Crystal; Symmetry; Functional; Result
FeCoB₂; Pmn2₁; DFT (r2SCAN); "optical reflectivity R at 450 nm 48 %; optical reflectivity R at 550 nm 55 %; optical reflectivity R at 633 nm 57 %; optical reflectivity R at 650 nm 57 %"
ReBr3; R-3m; r2SCAN+rVV10; bulk modulus B0 15 GPa
Sc₂RuIn₂; I4/mmm; DFT (r2SCAN); "optical reflectivity R at 450 nm 59 %; optical reflectivity R at 550 nm 65 %; optical reflectivity R at 633 nm 67 %; optical reflectivity R at 650 nm 67 %"
TlCu₂O₂(SeO₄)₂; C2/m; r2SCAN + SOC; "MCA constant 0.022 MJ/m³; E_MAE 0.016 meV per magnetic atom; magnetization due to electron spin 0.05 T"
TaFe₄Ga; F4̄3m; DFT (r2SCAN); "absorptive part of the interband relative permittivity at 0.5 eV 68; absorptive part of the interband relative permittivity at 0.75 eV 60; absorptive part of the interband relative permittivity at 1 eV 43; absorptive part of the interband relative permittivity at 1.25 eV 33; absorptive part of the interband relative permittivity at 1.5 eV 36; absorptive part of the interband relative permittivity at 2 eV 22"
SrCaMg₂; P4/mmm; DFT (r2SCAN); "color coordinate L* 81; CIE a* -3; b* coordinate in CIELAB colour space -1; chroma C* 3"
Ba₂HgSb₂; Cmc2₁; r2SCAN+rVV10; electron band mass 0.16 m₀
CaCuSn₂; Cmcm; DFT (r2SCAN); "abs(CQ) for Cu 4.00 MHz; maximum copper nuclear quadrupole resonance (NQR) frequency 2.02 MHz; tin electric field gradient (Vzz) 12.2 ×10²¹ V/m²; asymmetry parameter of the electric field gradient at Sn 0.67"
Ag₈Zn; I4/mmm; DFT (r2SCAN); "absorptive part of the interband relative permittivity at 0.5 eV 61; absorptive part of the interband relative permittivity at 0.75 eV 16; absorptive part of the interband relative permittivity at 1 eV 6.8; absorptive part of the interband relative permittivity at 1.25 eV 3.7; absorptive part of the interband relative permittivity at 1.5 eV 2.3; absorptive part of the interband relative permittivity at 2 eV 1.0"
AgSe₆Br₂; P1̄; r2SCAN+rVV10; "mean Bader charge on silver atoms 0.55 e; mean Bader charge on selenium atoms 0.07 e; mean Bader charge on bromine atoms -0.49 e"
Ba₃AgAu₂; Cmmm; DFT (r2SCAN); "color coordinate L* 64; CIE a* 1; b* coordinate in CIELAB colour space -10; chroma C* 10"
MgTiPd₂Cu₂Al₂; P4̄m2; DFT (r2SCAN); "plasma energy ħω_p 4.42 eV; rms Fermi velocity ⟨v_F²⟩^(1/2) 5.33 ×10⁵ m/s; product of electrical resistivity ρ and carrier mean free path λ 14.4 ×10⁻¹⁶ Ω m²; minimum plasma frequency 4.02 eV; maximum plasma frequency 4.61 eV; product of resistivity and electron mean free path along the most favourable axis 13.7 ×10⁻¹⁶ Ω m²"